crystal; space group; case; method; result
Fe2CoRh; P4/mmm; -; phonons alone in PBEsol, with the spins held in order, at 300 K; "ρ_ph(300 K) 3.91 micro-ohm cm; electron mean free path due to electron-phonon scattering at 300 K 52.9 nm"
Sc2Mo7C9; P-6m2, #187; spin-orbit: if heavy; phonons alone in r²SCAN, at 300 K; "ρ_ph(300 K) 45.74 micro-ohm cm; electron MFP at 300 K (r²SCAN, incl. SOC correction if any) 4.6 nm"
PdCu6Zn; Fm-3m; spin-orbit: if heavy; phonons alone in r²SCAN, at 300 K; "ρ_ph(300 K) 5.43 micro-ohm cm; electron MFP at 300 K (r²SCAN, incl. SOC correction if any) 24.2 nm"
In3As2Te; P-3m1; spin-orbit: if heavy; the Boltzmann equation for a metal (on r²SCAN's electron-phonon coupling, with PBEsol's spin-orbit correction); "ρ_ph(300 K) 14.17 micro-ohm cm; ρ_ph(300 K) along the best-conducting direction (r2SCAN, SOC-corrected where applicable) 13.50 micro-ohm cm; r2SCAN electrical resistivity anisotropy ratio (max/min, including any SOC correction) 1.17; electron MFP at 300 K (r²SCAN, incl. SOC correction if any) 18.0 nm; r2SCAN Drude scattering time τ of electrons at 300 K, including any SOC correction 13.2 fs; r2SCAN resistivity of a square wire of width 8 nm at 300 K, including any spin-orbit correction 44.1 micro-ohm cm"
TaNbWMo; F-43m; spin-orbit: if heavy; the Boltzmann equation for a metal (on r²SCAN's electron-phonon coupling, with PBEsol's spin-orbit correction); "ρ_ph(300 K) 5.13 micro-ohm cm; ρ_ph(300 K) along the best-conducting direction (r2SCAN, SOC-corrected where applicable) 5.13 micro-ohm cm; r2SCAN electrical resistivity anisotropy ratio (max/min, including any SOC correction) 1.00; electron MFP at 300 K (r²SCAN, incl. SOC correction if any) 15.0 nm; r2SCAN Drude scattering time τ of electrons at 300 K, including any SOC correction 15.7 fs; r2SCAN resistivity of a square wire of width 8 nm at 300 K, including any spin-orbit correction 14.6 micro-ohm cm"
V2C; Pnma; spin-orbit: if heavy; phonons alone in r²SCAN, at 300 K; "ρ_ph(300 K) 40.64 micro-ohm cm; electron MFP at 300 K (r²SCAN, incl. SOC correction if any) 9.1 nm"
ZrFe4Zn; F-43m, #216; -; phonons alone in PBEsol, with the spins held in order, at 300 K; "ρ_ph(300 K) 20.67 micro-ohm cm; electron mean free path due to electron-phonon scattering at 300 K 7.5 nm"
Co2Cu; Immm, #71; -; phonons alone in PBEsol, with the spins held in order, at 300 K; "ρ_ph(300 K) 2.54 micro-ohm cm; electron mean free path due to electron-phonon scattering at 300 K 54.3 nm"